At the r2SCAN+D4 level, C3NCl [P21/m, No. 11] shows a formation energy of 0.68 eV per atom.

At the DFT (r2SCAN) level, SrAgSb [P-6m2, No. 187] shows a net magnetic moment of 0.00 μB per atom.

According to DFT (r2SCAN), V3Re5B4 [P1, No. 1] has a bulk modulus of 347 GPa.

According to DFT (r2SCAN), V5S8 [C2/m, No. 12] has a spin polarisation of a current along its best direction of 0.0 %, a largest altermagnetic splitting of 0.00 eV and a mean altermagnetic splitting of 0.000 eV.

According to DFT (PBE), ScFeC [P42/mmc, No. 131] has a net magnetic moment of 0.00 μB per atom.

According to r2SCAN+U, Ni8O9 [Immm, No. 71] (remark: the magnetic order is undecided) has a largest atomic moment of 1.64 μB, a magnetisation of 0.05 T, a size of the spin polarisation at Fermi level of 45 % and a lead of parallel spins over the best other order of -24 meV per magnetic atom.

According to DFT (r2SCAN), ordered Rb0.5Li0.5BeH3 [C2, No. 5] has a net magnetic moment of 0.00 μB per atom.

At the DFT (r2SCAN) level, K4Cu5O10 [Fmmm, No. 69] shows a net magnetic moment of 0.05 μB per atom.

At the hybrid DFT (HSE06) level, Be2HBO3F2 [P2, No. 3] shows a calculated band gap of 8.01 eV.

As measured, BaMgSi (P4/nmm) has a density of 3.76 g/cm³ (anti-PbFCl type, from cell volume, X-ray). According to DFT (PBE), BaMgSi [P4/nmm] has a density of 3.70 g/cm³, an energy above competing phases of -87 meV/atom, a cohesive energy of 3.05 eV/atom and a states at Fermi level of 0.104 per eV per atom.

According to DFT (r2SCAN), NbMnSi [P-62m, No. 189] has a size of the spin polarisation at Fermi level of 8 %.

According to DFT (r2SCAN), CrRh [Pmma] has a shear modulus of 92 GPa and a Young's modulus of 235 GPa.

According to DFT (PBE), Fe4Co3O2 [I4/mmm, No. 139] has a formation energy of -0.38 eV per atom.

According to DFT (r2SCAN), Mn2ReN3 [P63/mmc, No. 194] has a largest atomic moment of 3.34 μB, a magnetisation of 0.00 T, a size of the spin polarisation at Fermi level of 0.0 % and a lead of parallel spins over the best other order of -493.7 meV per magnetic atom.

At the DFT (r2SCAN) level, VCoGa8 [P4/mmm, No. 123] shows a volume of 17.4 Å³ per atom.

According to r2SCAN+U, RbMgFeF6 [Ima2, No. 46] has a density of 3.38 g/cm³ and an energy above competing phases of 1 meV/atom.

According to r2SCANh, NbNSe [P213, No. 198] has a calculated band gap of 1.67 eV.

At the DFT (r2SCAN) level, NpGa6 [P4/nbm, No. 125] shows a net magnetic moment of 0.00 μB per atom.

According to DD-RSH-CAM with spin-orbit coupling, BiMg2AlSe5 [P3m1] has a calculated excess of the least direct gap over the band gap by DD-RSH-CAM of 0.15 eV.

According to hybrid DFT (HSE06), LiHgPO4 [P-421m, No. 113] has a calculated least direct gap of 4.42 eV.

According to RPBE against the same mixture, Ca2Be2ZrN4 [P21/c, No. 14] (compare: mixture) has an energy in RPBE above the mixture of its competing phases of 50 meV per atom.

According to DFT (r2SCAN), ThZnAs2 [P3m1, No. 156] has a net magnetic moment of 0.00 μB per atom.

According to DFT (r2SCAN), Cs5AuSn4 [Cc, No. 9] has a net magnetic moment of 0.00 μB per atom.

According to G0W0 with spin-orbit coupling, RbIO4 [I41/a] has a calculated band gap of 6.08 eV.